DFT results

Q: What does rMS-RPBEl give for the (100) surface of YCu4As2 (space group P42/mnm) (3.7 Å film)?
A: The work function is 3.97 eV.

Q: What does DFT (r2SCAN) give for the (100) face of Au3In4Sn2 (space group I-4m2) (d_slab = 4.6 Å)?
A: The work function is 4.19 eV.

Q: What does DFT (LDA) give for the (101) face of RuCuAl4 (space group P4/mmm) (d_slab = 10.0 Å)?
A: The work function is 4.47 eV.

Q: What does hybrid DFT (HSE06) give for the (110) face of Ti4CuGa5 (space group P4/m) (d_slab = 17.5 Å)?
A: The work function is 3.54 eV.

Q: What does DFT (r2SCAN) give for a 2D sheet of HfTiTe4 (space group P2/m) (number of layers: 3)?
A: The work function is 4.95 eV.

Q: What does hybrid DFT (HSE06) give for the (110) face of W5Mo (space group C2/m) (d_slab = 9.0 Å)?
A: The work function is 4.05 eV.

Q: What does DFT (r2SCAN) give for a neutral missing selenium atom (next to 1 Sn and 2 Ti) in a sheet of TiSn2Pt2Se10 (periodic cell with 30 atoms)?
A: The work function is 4.91 eV.

Task: estimate the HISS result for the (010) surface of Au4Cu2Zn3 (space group C2/m) (7.6 Å film).
Answer: work function 4.51 eV

Q: What does DFT (r2SCAN) give for the (10-10) face of Nb2W4Mo3 (space group P-3m1) (d_slab = 7.8 Å)?
A: The work function is 4.04 eV.

Task: estimate the SCAN+rVV10 result for the (010) face of Hf5Ga (space group Cmmm) (d_slab = 13.1 Å).
Answer: work function 4.24 eV

Q: What does hybrid DFT (HSE06) give for a tin dopant on an antimony site in a sheet of SbSe2 (1 of 12 replaced) (remark: doubtful: the step to a band edge, which was taken from another method's bands, may not hold here)?
A: The work function is 5.49 eV.

Q: What does DFT (LDA) give for the (100) face of FeIr2Rh (space group I4/mmm) (d_slab = 3.8 Å)?
A: The work function is 5.21 eV.

Task: estimate the DFT (LDA) result for a (100) film of TiFePt2 (about 8 Å thick ({110} on the underlying tetragonal axes), with Mn for the outermost Fe) (remark: doubtful).
Answer: work function 4.40 eV

Q: What does DFT (r2SCAN) give for the (101) face of CuSn4 (space group P4/nbm) (d_slab = 6.4 Å)?
A: The work function is 4.23 eV.

Task: estimate the HISS result for a gallium dopant on a silicon site in a sheet of InSiTe3 (1 of 6 replaced).
Answer: work function 5.87 eV

Task: estimate the DFT (r2SCAN) result for the (10-10) face of Sr2RuGa3 (space group P6_3/mmc) (d_slab = 9.9 Å).
Answer: work function 2.23 eV

Q: What does DFT-PBEsol give for the (001) face of V2Mo2C3 (space group C2/m) (d_slab = 10.2 Å)?
A: The work function is 3.69 eV.

Q: What does HSE12 give for the (10-10) face of La2AsTe (space group R-3m) (d_slab = 11.4 Å)?
A: The work function is 3.31 eV.

Q: What does DFT (r2SCAN) give for the (010) surface of TiTa5 (space group P21/m) (9.2 Å film)?
A: The work function is 4.86 eV.

Task: estimate the LAK result for a tellurium dopant on a phosphorus site (site 2 of 5) in a sheet of AsP5 (1 of 25 replaced) (remark: doubtful).
Answer: work function 4.02 eV

Q: What does optPBE-vdW give for the (11-20) face of WC-type ruthenium monoboride (d_slab = 8.5 Å)?
A: The work function is 4.59 eV.

Q: What does HSE03 give for the (11-20) surface of Zr4SnC2Se (space group P-6m2) (8.5 Å film)?
A: The work function is 3.43 eV.

Task: estimate the DFT-PBEsol result for the (11-20) face of SrCa3Cu4 (space group P3m1) (d_slab = 8.3 Å).
Answer: work function 3.07 eV

Task: estimate the BLYP result for a neutral selenium-on-indium antisite in a sheet of InSb2Se (periodic cell with 36 atoms) (remark: doubtful).
Answer: work function 5.10 eV